| Formula | Symmetry | Theory | Remark | ΔE_mix vs. C2/m NiAl3 and C2/m TiAl3 [meV per atom] |
|---|---|---|---|---|
| Ti-Ni-Al compound TiNi2Al9 | P-1 | optB86b-vdW | doubtful: it includes the strain energy of another functional's geometry | 55.57 |
| Ti2NiAl9 | P-1 | DFT-PBEsol | doubtful: the cell and its end members may not have kept one structure | 101.5 |